At the r2SCAN+U level, orthorhombic GeMnO<sub>4</sub>Zn (Pnma, orthorhombic) shows a C<sub>44</sub> of 42.0 GPa, a C<sub>55</sub> of 49.0 GPa and a C<sub>66</sub> of 35.2 GPa. At the r2SCAN+rVV10 level, monoclinic AgBaInSe<sub>3</sub> (P2<sub>1</sub>/m, monoclinic) shows a C<sub>44</sub> of 23.3 GPa, a C<sub>55</sub> of 19.6 GPa, a C<sub>66</sub> of 28.4 GPa, a C<sub>15</sub> of -7.6 GPa, a C<sub>25</sub> of -0.4 GPa and a C<sub>35</sub> of 3.3 GPa.